Computed values

Calculations on a Zn atom (bonded to 3 O; to 4 O without the defect; 2.55 Å from the defect) at interstitial H (charge -1; as a hydroxyl; nearest metals Ga at 2.3 Å, Zn at 2.6 Å, In at 2.8 Å, In at 2.8 Å and Zn at 2.9 Å) in low-density a-InGaZnO4 model with ρ = 5.53 g·cm⁻³ with LAK on r2SCAN geometries (remark: such values missed their lab check; a learned potential made the glass; it may ionize in a larger cell; metals trap two of the electrons, and in HSE06 such forms are almost never as stable as charge +1; includes a lasting rearrangement of the glass; the sign means little, as η is near 1) yield a quadrupole coupling C_Q of ⁶⁷Zn of 44.9 MHz.
With r2SCAN+rVV10, we obtain for BCl3 adsorbed on bare β-Mo2N(001) (coverage 0.69 per nm², intact) (remark: the surface is metastable, as it has a lower form; at best metastable, as a reacted form is lower in r2SCAN+rVV10) a deformation energy of the surface of 0.32 eV, a deformation energy of the adsorbate of 1.76 eV, an interaction energy of the deformed adsorbate and surface of -4.67 eV, a nonlocal dispersion term of the adsorption energy of -0.52 eV, a zero-point energy change on adsorption of 0.00 eV and a highest harmonic wavenumber of the adsorbate of 673 cm-1.
Calculations on the first transition state (TS1) for breaking the Si-N bond of the Si3N4 model cluster Si(NHSiH3)2(OH)-NHSiH3 with H2PO4⁻(aq) (3 further explicit waters, etchant at 1 mol/L, associative path; at this point: Si-O forms and H transfer) with B3LYP-D4/C-PCM yield a Si-N distance (bond to the leaving group) of 1.735 Å, a magnitude of the imaginary frequency of 732 cm-1, a Si-O distance (forming bond) of 1.961 Å and an angle between the forming bond and the bond to the leaving group of 84 degrees.
Calculations on the gas-phase ion-pair formation e⁻ + Sn(SMe)4 → Sn(SMe)3⁺ + SMe⁻ + e⁻ with ωB97M-V//ωB97X-D3(BJ) (remark: not checked against measurements) yield a thermochemical threshold energy at 0 K of 7.57 eV.
With DD-PBE0 on HSE06 geometries, we obtain for the C-H pair (C_O–H_i) in monoclinic zirconium oxide (space group P21/c) (charge 0, spin 1/2, on the O site with 3 Zr at a mean 2.09 Å, about C1 symmetry, nucleus: O with 4 Zr at 2.14 to 2.27 Å, 2.63 Å from the atom with the most spin) (remark: this charge is never the stable one) an isotropic ¹⁷O hyperfine coupling a of -7.91 MHz, an axial ¹⁷O hyperfine coupling b (A∥ = a + 2b) of -4.25 MHz, a quadrupole coupling eQVzz/h of ¹⁷O of -0.72 MHz and a net spin on the atom (in its Voronoi cell) of 0.025 electrons.
With ωB97M-V/SMD//B3LYP-D4, we obtain for the third intermediate in the aqueous cleavage of the Si-O bond of SiF3-OSi(OH)3 (a cluster model of SiO2) by F⁻ with NH4⁺ (3 further explicit waters, etchant at 1 mol/L, its parts already together, associative path; at this point: adduct) a Si-O Wiberg bond order (bond to the leaving group) of 0.47, an intrinsic atomic orbital charge on the central Si of 1.95 e and an intrinsic atomic orbital charge on the leaving O of -0.98 e.
Calculations on an O atom (in C8H10ORu; bonded to C, and to Ru of the surface) of reacted RuCpEt(CO)2 (split into C8H10ORu (on Ru) and CO (on Ru)) on clean Ru(0001) surface (at a coverage of 0.99/nm²) with r2SCAN ΔSCF on r2SCAN+rVV10 geometries (remark: its lab check passed, but had no case like this; other products may be lower) yield a core-level O 1s binding energy (from the Fermi level, calibrated to one measured line) of 531.37 eV.
With PBEsol on r2SCAN+rVV10 geometries, we obtain for Pmn21-HfO2 (polar orthorhombic) as a freestanding (011) slab 5 cation layers thick (hkl for a 3.4 × 5.1 × 3.8 Å cell, 1 × (F⁻ added on the + face, O → F on the − face) per 43 Å² cell) (remark: not checked against measurements; includes the effect of the field from its faces' net charge; it may have no barrier to the lower form; only metastable) an excess energy per surface area (mean of both faces, relative to the crystal and free HF and H2O at 0 K) of 0.793 J/m² and an energy relative to the bulk monoclinic (P21/c) phase and free HF and H2O at 0 K of 330.1 meV per cation.